First-principles data

Pt$_4$B$_3$ [C2/c, #15]; r2SCAN; calculated energy gap 0.0 eV
TlPuGeS$_3$ [P2$_1$/m, #11]; HSE06; calculated energy gap 1.5 eV
Cs3SbO4 [Pnma]; HSE06; calculated energy gap 4.7 eV
LiMgIrH$_6$ [P-43m, #215]; HSE06; calculated energy gap 4.6 eV
Eu$_3$SbBr$_3$ [Pm-3m, #221]; HSE06; calculated energy gap 0.9 eV
cubic KClO$_4$; HSE06; calculated energy gap 7.1 eV [experimental value: KClO4 (Pnma): band gap 6.0 eV (approximate value)]
C$_{19}$H$_{13}$N$_3$ [P-1, #2]; HSE06; calculated energy gap 3.6 eV
Rb$_2$CaEuBi$_2$ [P-4m2, #115]; HSE06; calculated energy gap 1.3 eV
CsNa$_2$SbO$_4$ [I-42m, #121]; HSE06; calculated energy gap 4.3 eV
Sn$_3$As$_4$ [P-43m, #215]; HSE06; calculated energy gap 1.1 eV
Ni$_3$SiS$_4$ [C2, #5]; HSE06; calculated energy gap 1.0 eV
C$_{18}$H$_{13}$N$_3$ [P-1, #2]; HSE06; calculated energy gap 2.8 eV
Ir$_2$Zn [P-3m1, #164]; HSE06; calculated energy gap 0.0 eV
LiZr2(AsO4)3 [R-3c]; HSE06; calculated energy gap 5.9 eV
LiPdF$_4$ [P2$_1$/c, #14]; HSE06; calculated energy gap 2.8 eV
Ca3LaTe4 [I4/mmm]; r2SCAN+rVV10; calculated energy gap 0.0 eV